First-principles data

Calculations on InGa4PAs4 (R3m) (+1.5% biaxial strain in the (0001) plane) with GFN1-xTB (tight binding) yield an energy relative to the unstrained cell of 3.808 meV/atom and a mean in-plane stress, positive in tension of 1.666 GPa.

With PET-MAD-S 1.6+D3(BJ) (machine-learned potential), we obtain for ordered RbCl0.25Br0.75 (Pm-3m) (-1.2% [110] uniaxial strain) an energy relative to the unstrained cell of 0.258 meV/atom and a uniaxial stress, positive in tension of -0.175 GPa.

Calculations on anticotunnite Li2O (-1% [010] uniaxial strain) with r²SCAN yield an energy relative to the unstrained cell of 0.396 meV/atom and a uniaxial stress, positive in tension of -1.695 GPa.

With mBEEF, we obtain for MgCdS2 (R3m) (+1.5% biaxial strain in the (0001) plane, other dimensions held) an energy relative to the unstrained cell of 3.917 meV/atom and a mean in-plane stress, positive in tension of 1.979 GPa.

With SevenNet-0 (machine-learned potential), we obtain for Ca2AuO2Br (R-3m) (-1.5% biaxial strain in the (0001) plane) an energy relative to the unstrained cell of 3.219 meV/atom and a mean in-plane stress, positive in tension of -1.689 GPa.

With PBEsol, we obtain for Cs2MgH4 (I4/mmm) (+1.6% uniaxial strain along [100]) an energy relative to the unstrained cell of 0.509 meV/atom and a uniaxial stress, positive in tension of 0.539 GPa.

Calculations on fergusonite NbLaO4 (-0.8% [001] uniaxial strain) with r²SCAN yield an energy relative to the unstrained cell of 0.258 meV/atom and a uniaxial stress, positive in tension of -0.742 GPa.

Calculations on Ba3V2O8 (R-3m) (-1.5% biaxial strain in the (0001) plane, other dimensions held) with r²SCAN yield an energy relative to the unstrained cell of 3.885 meV/atom and a mean in-plane stress, positive in tension of -2.706 GPa.

With LDA, we obtain for SnPb5S5Se (P3m1) (+1.2% biaxial strain parallel to (0001)) an energy relative to the unstrained cell of 1.960 meV/atom and a mean in-plane stress, positive in tension of 1.008 GPa.

With optPBE-vdW, we obtain for ordered Ge0.375Si0.625 (R3m) (-1.6% [0001] uniaxial strain) an energy relative to the unstrained cell of 2.838 meV/atom and a uniaxial stress, positive in tension of -2.588 GPa.

Calculations on YN (P63/mmc) (+3% [1-100]/[11-20] shear strain) with PET-MAD-S 1.6 (machine-learned potential) yield an energy relative to the unstrained cell of 0.972 meV/atom and a shear stress of 0.634 GPa.

With MACE-MPA-0 (machine-learned potential), we obtain for Cu2BaGeS4 (P3121) (+1.6% equibiaxial strain in (0001), other strain components zero) an energy relative to the unstrained cell of 4.174 meV/atom and a mean in-plane stress, positive in tension of 1.802 GPa.

With PET-MAD-S 1.6 (machine-learned potential), we obtain for Ca3AlGa2Si2NbO14 (C2) (+1% [100] uniaxial strain) an energy relative to the unstrained cell of 0.423 meV/atom and a uniaxial stress, positive in tension of 1.127 GPa.

Calculations on Sn2Ca (P-3m1) (+1.5% [11-20] uniaxial strain) with HISS yield an energy relative to the unstrained cell of 1.330 meV/atom and a uniaxial stress, positive in tension of 0.786 GPa.

With r²SCAN, we obtain for CdCN2 (R-3m) (+0.75% [1-100] uniaxial strain) an energy relative to the unstrained cell of 0.142 meV/atom and a uniaxial stress, positive in tension of 0.593 GPa.

Calculations on ordered Sc0.5Al0.5N (Pmc21) (uniaxially strained by +1.5% along [010], zero transverse strain) with TM yield an energy relative to the unstrained cell of 2.250 meV/atom and a uniaxial stress, positive in tension of 4.464 GPa.

Calculations on LiSb3O4Cl2 (Amm2) (+1% biaxial strain parallel to (100)) with r²SCAN yield an energy relative to the unstrained cell of 1.428 meV/atom and a mean in-plane stress, positive in tension of 1.344 GPa.

With PET-MAD-S 1.6 (machine-learned potential), we obtain for Ga2In2Ba (I4/mmm) (+3.6% biaxial strain parallel to (110)) an energy relative to the unstrained cell of 17.06 meV/atom and a mean in-plane stress, positive in tension of 2.728 GPa.

Calculations on HfMo2O8 (P-3m1) (-3.6% biaxial strain in the (0001) plane, other dimensions held) with rVV10 (remark: doubtful: it relaxed to a cell whose proportions differ from the given one's by over 8%) yield an energy relative to the unstrained cell of 26.02 meV/atom and a mean in-plane stress, positive in tension of -7.781 GPa.

With PBEsol, we obtain for PbBa2F6 (Immm) (+1.6% equibiaxial strain in (010), other strain components zero) an energy relative to the unstrained cell of 4.256 meV/atom and a mean in-plane stress, positive in tension of 2.223 GPa.

Calculations on hcp Au (+1% [11-20] uniaxial strain) with r²SCAN+D3(BJ) (remark: doubtful: the k-mesh, or the interpolation on it, may be too coarse) yield an energy relative to the unstrained cell of 0.827 meV/atom and a uniaxial stress, positive in tension of 1.435 GPa.

Calculations on K3F2Br (Immm) (+1.5% [100] uniaxial strain) with PBEsol yield an energy relative to the unstrained cell of 0.368 meV/atom and a uniaxial stress, positive in tension of 0.314 GPa.

Calculations on orthorhombic GaLaO3 (Pnma) (+1.5% equibiaxial strain in (001), other strain components zero) with PBEsol yield an energy relative to the unstrained cell of 5.814 meV/atom and a mean in-plane stress, positive in tension of 5.102 GPa.

Calculations on Zn2BeHgS2Se2 (P2) (+1.5% [001]/[010] shear strain) with PBEsol yield an energy relative to the unstrained cell of 0.570 meV/atom and a shear stress of 0.586 GPa.

Calculations on ThCr2Si2-type Rh2SrAs2 (+3.6% [001] uniaxial strain) with CHGNet 0.3.0 (machine-learned potential) yield an energy relative to the unstrained cell of 2.613 meV/atom and a uniaxial stress, positive in tension of 1.138 GPa.

With r²SCAN, we obtain for SnKS3 (P-1) (-1.5% biaxial strain parallel to (001)) an energy relative to the unstrained cell of 1.218 meV/atom and a mean in-plane stress, positive in tension of -0.463 GPa.

With HSE06, we obtain for ε-CoSi (uniaxially strained by +3% along [111], zero transverse strain) an energy relative to the unstrained cell of 10.74 meV/atom and a uniaxial stress, positive in tension of 11.10 GPa.

Calculations on B2AsN (P-4m2) (+1.5% equibiaxial strain in (001), other strain components zero) with rev-vdW-DF2 yield an energy relative to the unstrained cell of 6.190 meV/atom and a mean in-plane stress, positive in tension of 6.557 GPa.

With rVV10, we obtain for TaNaOCl4 (C2) (-0.8% biaxial strain parallel to (100)) an energy relative to the unstrained cell of 1.173 meV/atom and a mean in-plane stress, positive in tension of -1.158 GPa.

With AM05, we obtain for rocksaline MoMgN2 (+1% [0001] uniaxial strain) an energy relative to the unstrained cell of 1.401 meV/atom and a uniaxial stress, positive in tension of 5.066 GPa.

Calculations on Li2MgZnN2 (R3m) (+4.5% shear strain between [11-20] and [1-100]) with r²SCAN+D4 yield an energy relative to the unstrained cell of 5.788 meV/atom and a shear stress of 4.210 GPa.

With rVV10, we obtain for In2SrI4 (C2/m) (-2.4% biaxial strain parallel to (010)) an energy relative to the unstrained cell of 3.482 meV/atom and a mean in-plane stress, positive in tension of -0.573 GPa.